PBEsol on HSE06 geometries gives interstitial O (charge +2; 6.2 Å into the amorphous InGaZnO4 from the interface; nearest its centre are O at 0.0 Å, O at 1.4 Å and Zn at 2.0 Å) in a stack of amorphous SiO2 on amorphous InGaZnO4 (remark: atoms' shifts narrowly missed their lab check; one small model of the interface; includes a wider rearrangement of the stack; an unsure alignment; atoms move off their sites) an initial-state O 1s binding-energy shift caused by the defect (one atom 1.4 Å from the defect's centre) of 4.64 eV, an initial-state Zn 2p binding-energy shift caused by the defect (one atom 2.0 Å from the defect's centre) of 0.38 eV, an initial-state O 1s binding-energy shift caused by the defect (one atom 2.3 Å from the defect's centre) of 2.38 eV, an initial-state In 3d binding-energy shift caused by the defect (one atom 2.3 Å from the defect's centre) of 0.52 eV, an initial-state In 3d binding-energy shift caused by the defect (one atom 2.7 Å from the defect's centre) of 0.56 eV and an initial-state O 1s binding-energy shift caused by the defect (one atom 2.9 Å from the defect's centre) of 0.48 eV.
PBEsol on HSE06 geometries gives interstitial H (charge +1; 1.2 Å into the amorphous HfO2 from the SiO2/HfO2 interface nearest the channel's lower face; nearest its centre are H at 0.0 Å, O at 1.0 Å and O at 2.4 Å) in a stack of HfO2/SiO2 gate stack on Si(110) (remark: atoms' shifts narrowly missed their lab check; one small model of the interface) an initial-state O 1s binding-energy shift caused by the defect (one atom 3.3 Å from the defect's centre) of 0.32 eV, an initial-state O 1s binding-energy shift caused by the defect (one atom 3.6 Å from the defect's centre) of 0.57 eV, an initial-state Si 2p binding-energy shift caused by the defect (one atom 3.7 Å from the defect's centre) of 0.21 eV and an initial-state O 1s binding-energy shift caused by the defect (one atom 3.9 Å from the defect's centre) of 0.23 eV.
PBEsol on HSE06 geometries gives interstitial H (charge +1; 5.8 Å into the amorphous InGaZnO4 from the interface; nearest its centre are H at 0.0 Å, O at 1.0 Å and O at 1.8 Å) in a stack of amorphous InGaZnO4 capped with amorphous HfO2 (remark: atoms' shifts narrowly missed their lab check; one small model of the interface) an initial-state O 1s binding-energy shift caused by the defect (one atom 1.0 Å from the defect's centre) of 1.65 eV, an initial-state O 1s binding-energy shift caused by the defect (one atom 1.8 Å from the defect's centre) of 0.50 eV, an initial-state Zn 2p binding-energy shift caused by the defect (one atom 2.4 Å from the defect's centre) of 0.55 eV, an initial-state Ga 2p binding-energy shift caused by the defect (one atom 2.5 Å from the defect's centre) of 0.27 eV, an initial-state In 3d binding-energy shift caused by the defect (one atom 2.8 Å from the defect's centre, the lower in value of 2 sorts there) of 0.43 eV and an initial-state In 3d binding-energy shift caused by the defect (one atom 2.8 Å from the defect's centre, the higher in value of 2 sorts there) of 0.56 eV.